DFT results

1. monoclinic PtSSe (P2_1/m): LDA (remark: doubtful) density of states within about 0.2 eV of the Fermi level 0.180 states/eV per atom
2. MoP, thin (10-10)-oriented layer, about 14 Å thick, with C for the outermost P: PBE calculated band gap 0.00 eV
3. tetragonal GeSi5 (I-4m2), Mg_{Si} defect (site 2 of 3), 1 in 25: LDA calculated widest gap near the Fermi level 0.394 eV, calculated gap between filled and empty levels 0.000 eV
4. orthorhombic Ti3SiO8 (C222): PBEsol (remark: doubtful) hole mass (harmonic mean over directions) 2.691 m_e
5. monoclinic ordered Mg0.4Zn0.6Te (Cm), Ag_{Zn} defect (site 3 of 3), 1 in 9: MACE-MPA-0 (machine-learned potential) substitution energy 0.86 eV
6. cubic MoCoSi (F-43m), (110) surface plane, 7.8 Å film: PBEsol (remark: doubtful: the gap is so narrow that the bands may be crossed or inverted) calculated band gap 0.04 eV
7. tetragonal ordered Mg2Si0.5Ge0.5 (P4/mmm), (101) surface plane, 7.2 Å film: HSE03 ionization energy 3.49 eV
8. Pb2CdS2Se (P3m1), neutral S vacancy (next to 3 Cd and 3 Pb), 24-atom cell: PBE mean outward shift of the defect site's first shell of neighbours 0.005 Å, largest shift of a host atom 0.195 Å
9. Y3InO6 (Pc): MACE-MPA-0 (machine-learned potential) transverse speed of sound in a polycrystal 3.175 km/s, elastic Debye temperature 438.7 K
10. orthorhombic LaScO3, (100) surface plane, 8.6 Å film: PBE (remark: doubtful: it includes the strain energy of another functional's geometry) surface energy 1.11 J/m²
11. tetragonal WCrO6 (P4/n), ultrathin sheet, 2 layers: rev-vdW-DF2 (remark: doubtful) mean distance to the nearest neighbour 1.724 Å, height between the outermost atoms 16.97 Å, mean spacing of the layers 8.550 Å
12. trigonal FeCl3 (P312), ultrathin sheet, 2 layers: PBEsol magnetic moment 1.25 μB per atom
13. rhombohedral PbCdSSe (R3m), (11-20) surface plane, 6.1 Å film: PBEsol electron affinity 3.49 eV
14. monoclinic LiPbOI (C2/m): PBE shear modulus (Hill average) 8.08 GPa, Young's modulus (Hill average) 20.94 GPa, Poisson's ratio (Hill average) 0.296, longitudinal speed of sound in a polycrystal 2.224 km/s, transverse speed of sound in a polycrystal 1.197 km/s
15. tetragonal ordered Sn0.5Si0.5O2 (P-42_1m): SCAN calculated smallest direct gap 2.303 eV
16. monoclinic W2MoGeSi5 (Cm): PET-MAD-S 1.6 (machine-learned potential) (remark: without LO-TO splitting) highest zone-center phonon 422 cm⁻¹
17. rhombohedral KScSTe (R3m): PBE lattice constant a 4.054 Å, lattice constant c 23.44 Å
18. PtGe2 (Pnnm), (100) surface, 11.5 Å film: PBE (remark: doubtful: it includes the strain energy of another functional's geometry) surface energy 1.48 J/m²
19. MnP-type NiSi (Pnma), (001) surface, 11.2 Å film: PBE surface energy 1.82 J/m²
20. rhombohedral RuCuAl4 (R-3m): PBEsol (remark: without LO-TO splitting) highest zone-center phonon 315 cm⁻¹
21. rhombohedral ordered Ge0.75Si0.25 (R3m), (11-20) surface plane, 5.9 Å film, hydrogen-capped: PBEsol+D3(BJ)-ATM ionization energy 4.54 eV
22. tetragonal WGe2 (I4/mmm), (100) surface plane, 14.9 Å film: PBEsol mean distance to the nearest neighbour 2.647 Å, distance between the film's outermost nuclei 13.35 Å, shortest distance between two atoms 2.553 Å
23. trigonal Ga3AlIn2N6 (P31m): r2SCAN bulk modulus 176 GPa
24. TiSi3O8 (Immm), F substituting for O (site 2 of 3), 1 in 24: SevenNet-0 (machine-learned potential) substitution energy 0.01 eV
25. Ge2BiSbTe5 (Cm), (010) surface, 12.1 Å film: PBEsol ionization energy 4.61 eV
26. monoclinic ordered W0.5Mo0.5Te2 (Cm), ultrathin sheet, 1 layer: HSE06 calculated smallest direct gap 1.490 eV
27. rhombohedral AgAl (R-3m), (10-11) surface plane, 7.7 Å film: LDA (remark: doubtful) density of states within about 0.2 eV of the Fermi level 0.362 states/eV per atom
28. monoclinic VSnSe4 (P2/m), ultrathin sheet, 2 layers: vdW-DF-cx magnetic moment 0.13 μB per atom
29. tetragonal Hf2TiCN2 (I4/mmm), (001) surface plane, 20.6 Å film: LDA density of states within about 0.2 eV of the Fermi level 0.282 states/eV per atom
30. tetragonal W2TaMoGe2Si6 (I4mm): PBEsol volume 14.0 Å³ per atom
31. tetragonal Ba2SrPbHf4O12 (I4/mmm): SevenNet-l3i5 (machine-learned potential) highest zone-centre vibration of the computed cell 799.7 cm⁻¹, energy of mixing from BaSrHf2O6 and BaPbHf2O6 in the P4/mmm structure 0.411 meV/atom
32. orthorhombic TiTaMo2 (Imm2), (010) surface plane, 6.7 Å film: PBEsol density of states within about 0.2 eV of the Fermi level 1.230 states/eV per atom